(101̄1)-oriented Pt₆Y₂P surface (R3̄m), film thickness 14.0 Å; PBEsol; D(E) averaged from about 0.2 eV below to about 0.2 eV above E_F: 0.377 states/eV per atom
NdN (Fm-3m), (110) surface, 3.5 Å film; PBEsol+SOC; D(E) averaged from about 0.2 eV below to about 0.2 eV above E_F: 2.162 states/eV per atom; maximum local spin moment: 2.786 μ_B; magnitude of the largest atomic orbital magnetic moment: 1.968 μ_B